Computed values

| crystal | space group | system | method | remark | E_seg per Mo atom (bulk → relaxed cleavage surface, negative values weaken cohesion) [eV] | relaxed (W_sep − W_sep,pure)/W_sep,pure [%] |
|---|---|---|---|---|---|---|
| Ru | P6_3/mmc, no. 194 | decohesion at a (0001) layer of molybdenum atoms substituting for ruthenium, Γ_Mo = 3.95 nm⁻² (1 per 4 primitive 2D cells), cell charge q = 0, cleaved between atomic planes spaced by 2.13 Å | RPBE on rescaled r2SCAN geometries | the same calculation in r2SCAN missed its lab check | 0.09 | 1.1 |